Simulation summary

[r²SCAN] InHf₂N in P6₃/mmc: magnetization M = 0.0 μ_B/atom
[r²SCAN] Sn₃Sr₂O₈ in C2/m: magnetization M = 0.0 μ_B/atom
[HSE06+D3] Ag₂GeSeS₂ in Cmc2₁: magnetization M = 0.0 μ_B/atom
[r²SCAN+rVV10] ordered Cd₀.₅Zn₀.₅Te in P4̄m2: magnetization M = 0.0 μ_B/atom
[r²SCAN+rVV10] GaPtCe in Pnma (remark: the magnetic order is undecided): magnetization M = 0.3 μ_B/atom
[r²SCAN+rVV10] BaCuBi in P63/mmc: magnetization M = 0.0 μ_B/atom
[r²SCAN+rVV10] W₂Bi₃SbO₁₂ in P1: magnetization M = 0.0 μ_B/atom
[r²SCAN] SrCl₄ in P1̄: magnetization M = 0.0 μ_B/atom
[r²SCAN] BaCs₄F₆ in R3̄c: magnetization M = 0.0 μ_B/atom
[r²SCAN] In₃PTe₃ in Cc: magnetization M = 0.0 μ_B/atom
[HSE] SrGeTeO₆ in P312: magnetization M = 0.0 μ_B/atom
[r²SCAN+rVV10] Cs₂SiSe₄ in C2/m: magnetization M = 0.0 μ_B/atom
[GGA-PBEsol] Fe₂CrMgB₄ in Pmmm: magnetization M = 0.0 μ_B/atom
[r²SCAN] SnCdCs₂O₄ in I4̄: magnetization M = 0.0 μ_B/atom
[r²SCAN] KLiSn in I4/mmm: magnetization M = 0.0 μ_B/atom
[rev-vdW-DF2] Li₅PSe₄Cl₂ in Amm2: magnetization M = 0.0 μ_B/atom
[HSE] Zn₂MoO₇S in P2₁: magnetization M = 0.0 μ_B/atom
[HSE] Mg2InSbO6 in R3: magnetization M = 0.0 μ_B/atom
[r²SCAN] In₄HgTe₃ in P2/c: magnetization M = 0.0 μ_B/atom
[r²SCAN] Re2SbO6 in C2/c: magnetization M = 0.0 μ_B/atom
[r²SCAN] AuZnRbS₂ in Cccm: magnetization M = 0.0 μ_B/atom
[r²SCAN+rVV10] BeCd₄Se₅ in I4̄: magnetization M = 0.0 μ_B/atom
[r²SCAN+rVV10] Ti₃La₄O₁₂ in R3̄: magnetization M = 0.0 μ_B/atom
[r²SCAN] IrSbS in Pca2₁: magnetization M = 0.0 μ_B/atom